According to r2SCAN with semicore states, an O atom (bonded to 2 Ga at 1.77 to 1.78 Å) in amorphous InGaZnO₄ generated with a cooling rate of 270 K/ps (no defects, quench #3) (remark: such values missed their lab check; a learned potential made the glass) has a ¹⁷O quadrupole coupling constant (C_Q) of -6.85 MHz.
According to r2SCAN+rVV10, the reaction triazole → C2H2N3* + H* (by N-H scission, on the surface's metal atoms; triazole = 1,2,4-triazole) on pristine TiN(100) (1.16 nm² of surface per supercell) (remark: not checked against measurements) has a ΔE_rxn (separated reactants → adsorbed products) of -1.84 eV.
According to transition-state theory on r2SCAN+rVV10, the reaction AsH3 → AsH2* + H* (with the H going to the surface's O, opening one of the surface's Si-O bonds) on dried amorphous SiO2, with strained, exposed Si and 1.4 free OH per nm² (1.45 nm² cell, gas at 10 Pa) (remark: this method missed its lab check on sticking probabilities; one patch of a glass that a learned potential made; the slab has a lower form) has an Arrhenius parameter Ea for the rate constant from the adsorbed state at 250 °C of 1.02 eV, a log10 of the first-order pre-exponential factor for reaction of the adsorbed species in s⁻¹ at 250 °C of 12.4, a log10 of the rate constant from the adsorbed state in s⁻¹ at 250 °C of 2.5, a base-10 logarithm of the reverse rate coefficient in s⁻¹ at 250 °C of -5.0 and a log10 γ (γ = reaction probability per collision) at 250 °C of -9.9.
At the RPBE//rev-vdW-DF2 level, the reaction MoCl4(g) + N2H4(g) → Mo(s) + N2(g) + 4 HCl(g) (remark: this method missed its lab check, putting depositions too far uphill) shows a ΔE_rxn (electronic) of 0.29 eV, a reaction free energy ΔG(T = 200 °C, pi = 1 bar for each gas) of -1.95 eV, a reaction free energy ΔG(T = 300 °C, pi = 1 bar for each gas) of -2.32 eV and a reaction free energy ΔG(T = 400 °C, pi = 1 bar for each gas) of -2.70 eV.